Simulation summary

amorphous multicomponent oxide with In, Ga and Zn cations in a mole ratio of 1:3:2, O atom (bonded to 1 In and 2 Ga; 2.46 Å from the defect) at an O vacancy (charge 0; the missing O was bonded to 2 In and 1 Ga; nearest metals In at 1.6 Å, Ga at 1.9 Å, In at 2.0 Å, Ga at 3.2 Å and Ga at 3.2 Å)
functional: r²SCAN
remark: not checked against measurements; a learned potential made the glass; with the core hole its sign may differ
initial-state O 1s binding-energy shift (relative to its element's mean in the defect-free film): 0.21 eV
initial-state O 1s binding-energy shift (relative to the same atom without the defect): 0.15 eV

Si0.5Ge0.5(100), with OH on each dimer's Si and H on its Ge, on alternate sides of the row, 1.23 nm² cell
functional: r²SCAN+rVV10
remark: one random arrangement of the alloy
highest occupied level of the slab's upper half (relative to vacuum): -4.70 eV
lowest unoccupied level of the slab's upper half (relative to vacuum): -3.37 eV

MgCl⁻ + NH<sub>2</sub> channel of dissociative attachment to MgCl(NH<sub>2</sub>) in the gas phase
functional: r²SCAN-D4//ωB97X-D3(BJ)
remark: not checked against measurements
thermochemical threshold energy at 0 K: 1.92 eV

the reaction CH2CCHCH* + O* → CHCHCCH* + OH* on Ru(10-15)
functional: rev-vdW-DF2
remark: this method missed its lab check
activation barrier from the separately adsorbed reactants: 1.34 eV

monoclinic (P21/c) HfO2 with Sn on 6.25% of the cation sites and uncompensated vacancies on 3.12% of the O sites, stress-free, one quasi-random Hf30Sn2O62 cell
functional: r²SCAN
remark: not checked against measurements
mean static permittivity (at fixed strain): 18.6
mean optical permittivity: 4.74
lowest principal static permittivity (at fixed strain): 15.9
middle principal static permittivity (at fixed strain): 19.3
highest principal static permittivity (at fixed strain): 20.7

clean, distorted cubic TaN(100) surface, Cl atom (in Cl2HSi; bonded to Si, and to Ta of the surface; one of 2 alike) of reacted SiHCl3 (split into Cl2HSi (on Ta) and Cl (on Ta)), surface coverage 0.65 nm⁻²
functional: RPBE ΔSCF on r²SCAN+rVV10 geometries
remark: its lab check passed, but had no case like this; the thin slab distorts; the surface is metastable, as it has a lower form; the slab is probably too thin, so it may be 0.4 eV off; other products may be lower
core-level Cl 2p3/2 binding energy (from the Fermi level, calibrated to one measured line): 200.26 eV

Ge DB (Ge_2Si back-bonded) near SiO<sub>2</sub>/relaxed Si<sub>0.25</sub>Ge<sub>0.75</sub>(001), 0.5 Å into the Si0.25Ge0.75 from interface 2, total charge 0, reaction: Ge• + H2 → Ge-H + H
functional: r²SCAN + transition-state theory with a kT/h prefactor
remark: one path at one site in one model; the released atom ends up bonded, not free; the reactants have a lower arrangement; the same calculation in HSE06 missed its lab check
log10 of the zero-point-corrected forward rate per second (at 125 °C): 10.7
log10 of the zero-point-corrected forward rate per second (at 400 °C): 11.8

SiHCl<sub>3</sub>/α-cristobalite SiO<sub>2</sub>(101), single-silanol density 4.9 nm⁻², associative (non-dissociative) adsorption at 0.61 nm⁻²
functional: HSE06-D3//r²SCAN+rVV10
remark: the same calculation in r2SCAN+rVV10 missed its lab check
adsorption energy (negative if bound): -0.54 eV